Calculated properties

Crystal & Symmetry & Case & Method & Remark & Result \\
\hline
the reaction Al(EtCp)Cl2* → AlCl2* + (EtCp)* on Al-terminated RuAl(100) & - & - & r2SCAN+rVV10//rev-vdW-DF2 & this method puts whole depositions too far uphill & Δ$_{r}$E for separately adsorbed species 0.41 eV \\
the reaction TaBr5(g) + 9 SiH3Cl(g) → TaSi2(s) + 5/2 SiBr2(g) + 9/2 SiCl2(g) + 27/2 H2(g) & - & - & RPBE//rev-vdW-DF2 & this method missed its lab check, putting depositions too far uphill & electronic reaction energy ΔE$_{r}$ 7.80 eV; reaction free energy at 200 °C with each gas at 1 bar 0.83 eV; reaction free energy at 300 °C with each gas at 1 bar -0.46 eV; reaction free energy at 400 °C with each gas at 1 bar -1.76 eV \\
β-silicon nitride & P6$_{3}$/m & O–C defect pair ($\mathrm{O_{i}}$–$\mathrm{C_{Si}}$), charge -1, spin 1/2, about C1 symmetry, nucleus: N with 3 Si at 1.73 to 1.75 Å, 2.75 Å from the atom with the most spin & r2SCAN on HSE06 geometries & this charge is never the stable one; in a test radical the isotropic part was over 25% off the all-electron value & isotropic ¹⁴N hfcc 3.90 MHz; nitrogen-14 anisotropic hyperfine parameter (A∥ − a)/2 1.84 MHz \\
titanium trialuminide & I4/mmm & Ga substitutional on Ti ($\mathrm{Ga_{Ti}}$), rich limits from the elemental reference phases or the onset of spontaneous vacancy formation, neglecting secondary compound phases & optB86b-vdW on r2SCAN geometries & not checked against measurements & solution energy of Ga under Ti-rich conditions, relative to bulk Ga 2.36 eV; solution energy of Ga under Al-rich conditions, relative to bulk Ga 0.75 eV \\
4H-silicon carbide & P6$_{3}$mc & F–B defect pair ($\mathrm{F_{C}}$–$\mathrm{B_{C}}$), 4H polytype, charge +1, spin 1/2, on the quasi-cubic site of C and the quasi-cubic site of C, about C1 symmetry, nucleus: Si with 3 C at 1.84 to 1.86 Å, with the most spin & DD-PBE0 on HSE06 geometries & this charge is never the stable one; the isotropic part lacks core polarization & ²⁹Si Fermi contact term -154 MHz; anisotropic ²⁹Si hyperfine constant b (A∥ = a + 2b) -43.1 MHz \\
substrate-free ZrO$_{2}$ film with a thickness of 8 cation layers, cut parallel to the (011) plane of the polar Pca21 crystal & - & spontaneous polarization along c, positive termination takes up 1 OH⁻ and negative termination 1 H⁺, both per 38 Å² & one-shot HSE06 on r2SCAN+rVV10 orbitals and geometries & not checked against measurements; sensitive to the arrangement of H; the k-mesh can miss a band edge & ionisation potential at the positive polar surface 7.67 eV; ionization energy of the negative polar surface 6.53 eV; electron affinity χ of the positively poled surface 2.66 eV; EA of the negatively polarized surface 1.52 eV; calculated VBM–CBM gap (counting any surface states) 5.0 eV \\
F-43m InP containing 3.1×10²⁰ cm⁻³ of Se_P defects (1.56% of P sites) & - & non-SOC calculation, ordered array of charge-neutral dopants, undoped r2SCAN+rVV10 cell parameters & TASK on r2SCAN geometries & the same calculation in HSE06 missed its lab check & rigid-band blue shift of the absorption edge of the undoped host at the same electron density 0.712 eV; m*$_{e}$,opt of the undoped host in the RBA at matched carrier density 0.267 mₑ; unscreened free-carrier plasma energy from rigid filling of the undoped host's conduction bands to the same electron concentration 1.26 eV \\
surface reaction Co(C$_{2}$H$_{4}$)Cl_ads → CoCl_ads + C$_{2}$H$_{4}$_ads over Co(0001) & - & - & rev-vdW-DF2 & - & Co-C bond length in the transition state (breaking bond) 2.64 angstrom; imaginary frequency of the transition state (magnitude, rigid slab) 41 cm⁻¹; net Bader charge of the adsorbate at the transition state -0.47 e; change in forward activation energy on including zero-point energy 0.01 eV \\